{"compound": "ordered Mn2Ga0.5In0.5", "space_group": "Cmmm", "method": "SevenNet-l3i5 (machine-learned potential)", "remark": "doubtful: it relaxed to a cell whose proportions differ from the given one's by over 8%", "compression modulus [GPa]": 136}
{"compound": "Y-Co-Ni compound Y3Co7Ni2", "space_group": "R-3m", "method": "SevenNet-0 (machine-learned potential)", "compression modulus [GPa]": 123}
{"compound": "NiAs-type IrSn", "space_group": "P63/mmc", "method": "DFT (PBEsol)", "compression modulus [GPa]": 174}
{"compound": "Nb-Ti-Mo compound Nb2TiMo", "space_group": "P4/mmm", "system": "at the lattice parameters of Nb2WMo", "method": "DFT (PBEsol)", "compression modulus [GPa]": 187}
{"compound": "Hg-Cu compound HgCu7", "space_group": "Fm-3m", "method": "DFT (PBEsol)", "compression modulus [GPa]": 152}
{"compound": "Fe-Mn-Pt-Ni compound FeMn2PtNi4", "space_group": "Pmmm", "method": "DFT (PBEsol)", "remark": "not the ground state; doubtful: it relaxed to a cell whose proportions differ from the given one's by over 8%", "compression modulus [GPa]": 193}
{"compound": "Fe-Pt compound FePt3", "space_group": "R-3m", "method": "DFT (PBEsol)", "compression modulus [GPa]": 257}
{"compound": "Sc-Ta-Ga compound ScTa2Ga4", "space_group": "I4/mmm", "method": "HSE06 hybrid DFT", "compression modulus [GPa]": 137}